crystal & case & functional & remark & result \\
\hline
reaction of NH3 with Si(OH)4 in water to give Si(OH)3(NH2) and H2O & in pure water, 1 M undissociated molecules, continuum solvation only & PBE0-D3(BJ)/SMD//B3LYP-D4 & checked against only a few measurements & free energy of reaction ΔGr (T = 25 °C) 42.2 kJ mol⁻¹ \\
the aqueous reaction H2O2 + SiHF2(OH) → H2O + SiF2(OH)2 & undissociated molecules at 1 mol/L in pure water, no explicit solvent & r2SCAN-D4/SMD//B3LYP-D4 & checked against only a few measurements & free energy of reaction ΔGr (T = 25 °C) -443.0 kJ mol⁻¹ \\
reaction of H2O with Si(OH)(CH2SiH3)3 in water to give SiH3(CH3) and Si(OH)2(CH2SiH3)2 & in pure water, 1 M undissociated molecules, continuum solvation only & ωB97M-V/SMD//B3LYP-D4 & checked against only a few measurements & free energy of reaction ΔGr (T = 25 °C) -98.0 kJ mol⁻¹; ΔrE (electronic) -82.4 kJ mol⁻¹ \\
the aqueous reaction HF + Si(OH)(GeH3)(SiH3)2 → SiF(OH)(GeH3)(SiH3) + SiH4 & undissociated molecules at 1 mol/L in pure water, no explicit solvent & ωB97M-V/SMD//B3LYP-D4 & checked against only a few measurements; the continuum hydrates HF too weakly & free energy of reaction ΔGr (T = 25 °C) -135.4 kJ mol⁻¹; ΔrE (electronic) -127.7 kJ mol⁻¹ \\
reaction of HF with Si(OH)(SiH3)2(SnH3) in water to give SiF(OH)(SiH3)(SnH3) and SiH4 & in pure water, 1 M undissociated molecules, continuum solvation only & ωB97M-V/SMD//B3LYP-D4 & checked against only a few measurements; the continuum hydrates HF too weakly & free energy of reaction ΔGr (T = 25 °C) -132.0 kJ mol⁻¹; ΔrE (electronic) -125.0 kJ mol⁻¹ \\
reaction of H2O2 with GeF(OH)2(OSiH3) in water to give GeF(OH)2(OOH) and SiH3(OH) & in pure water, 1 M undissociated molecules, continuum solvation only & ωB97M-V/C-PCM//B3LYP-D4 & checked against only a few measurements & free energy of reaction ΔGr (T = 25 °C) 23.7 kJ mol⁻¹ \\
reaction of H2O with Si(OH)(GeH3)3 in water to give Si(OH)2(GeH3)2 and GeH4 & in pure water, 1 M undissociated molecules, continuum solvation only & ωB97M-V/SMD//B3LYP-D4 & checked against only a few measurements & free energy of reaction ΔGr (T = 25 °C) -86.4 kJ mol⁻¹; ΔrE (electronic) -68.3 kJ mol⁻¹ \\
reaction of HF with SiH(SiH3)2(OSiH3) in water to give SiF(SiH3)2(OSiH3) and H2 & in pure water, 1 M undissociated molecules, continuum solvation only & ωB97M-V/SMD//B3LYP-D4 & checked against only a few measurements; the continuum hydrates HF too weakly & free energy of reaction ΔGr (T = 25 °C) -105.6 kJ mol⁻¹; ΔrE (electronic) -102.0 kJ mol⁻¹ \\
aqueous reaction H2O2 + H14Si9 (SMILES [SiH2]1[SiH]2[SiH2][SiH]3[SiH2][SiH]1[SiH2][SiH]3[SiH2]2) → H2O + H14OSi9 (SMILES O1[SiH2][SiH]2[SiH2][SiH]3[SiH2][SiH]1[SiH]([SiH2]2)[SiH2]3) & in pure water, 1 M undissociated molecules, continuum solvation only & DLPNO-CCSD(T)/CBS//B3LYP-D4 plus ωB97M-V/SMD solvation & checked against only a few measurements & free energy of reaction ΔGr (T = 25 °C) -476.9 kJ mol⁻¹ \\
reaction of CH3C(O)OOH with Si(GeH3)2(SiH3)(SiH2OH) in water to give CH3COOH and Si(GeH3)2(SiH3)(OSiH2OH) & in pure water, 1 M undissociated molecules, continuum solvation only & ωB97M-V/C-PCM//B3LYP-D4 & checked against only a few measurements & free energy of reaction ΔGr (T = 25 °C) -503.7 kJ mol⁻¹ \\
the aqueous reaction H2O + Ge(OH)3(OGe(OH)3) → Ge(OH)4 + Ge(OH)4 & undissociated molecules at 1 mol/L in pure water, no explicit solvent & r2SCAN-D4/SMD//B3LYP-D4 & checked against only a few measurements & free energy of reaction ΔGr (T = 25 °C) -7.9 kJ mol⁻¹ \\
the aqueous reaction HCl + In(OH)2(NHIn(OH)2(H2O))(H2O) → In(OH)2(NH2)(H2O) + InCl(OH)2(H2O) & undissociated molecules at 1 mol/L in pure water, no explicit solvent & PBE0-D3(BJ)/SMD//B3LYP-D4 & checked against only a few measurements & free energy of reaction ΔGr (T = 25 °C) -93.4 kJ mol⁻¹ \\